Task: estimate the HSE result for neutral Al(i) in Al3Ga3P4As2 (Pm) (24 atoms per supercell, pure elements as reference) (remark: doubtful: it includes the strain energy of another functional's geometry).
Answer: formation energy 3.62 eV

Task: estimate the r²SCAN result for P(C) (site 1 of 3) in Y4C5 (Pbam) (sublattice concentration 1/20) (remark: doubtful: the cells may differ in a second way, such as a distortion that only some of them made, so their differences needn't come from the stated change).
Answer: density of states within about 0.4 eV of the Fermi level 0.318 states/eV per atom

Task: estimate the LAK result for Cu(Ni) in CdI2-type NiO2 (sublattice concentration 1/9) (remark: doubtful).
Answer: computed widest gap near the Fermi level 0.295 eV

Task: estimate the r2SCAN-L result for InZnPd4Sc2 (R-3m).
Answer: density of states within about 0.4 eV of the Fermi level 0.541 states/eV per atom

Q: What does r²SCAN give for IrRuY4 (C2/c)?
A: The density of states within about 0.4 eV of the Fermi level is 0.759 states/eV per atom.

Task: estimate the HSE result for Nb2Al2SrBaO10 (C2).
Answer: energy of mixing from SrAlNbO5 and BaAlNbO5 in the C2/c structure -0.533 meV/atom

Q: What does MS0 give for VTi3C3 (Cmcm) (remark: doubtful: it includes the strain energy of another functional's geometry)?
A: The formation energy is -0.73 eV per atom.

Q: What does SOGGA give for neutral V(Te) (next to 1 Cd, 2 Pb and 3 Sn) in Sn2CdPbTe4 (P2/m) (32 atoms per supercell, pure elements as reference) (remark: doubtful: it includes the strain energy of another functional's geometry)?
A: The formation energy is 2.11 eV.

Q: What does HSE give for the (001) surface of MnSe2O5 (C2/c) (12.7 Å film)?
A: The computed band gap is 3.80 eV.

Q: What does SCAN+rVV10 give for ScS (P63/mmc)?
A: The density of states within about 0.2 eV of the Fermi level is 0.532 states/eV per atom and the mean Fermi velocity is 4.383 10⁵ m/s.

Task: estimate the PET-MAD-S 1.6 (machine-learned potential) result for neutral V(Tl) (site 2 of 3) in Tl2CN2 (P-1) (30 atoms per supercell, pure elements as reference).
Answer: formation energy 1.01 eV

Q: What does r²SCAN give for Mn(Ti) in NiCo2TiSi5 (P3m1) (sublattice concentration 1/4)?
A: The density of states within about 0.4 eV of the Fermi level is 0.354 states/eV per atom, the spin polarisation near the Fermi level is 1.63 %, the net spin moment of the cell is 1.84 μB and the largest spin moment on one atom is 2.854 μB.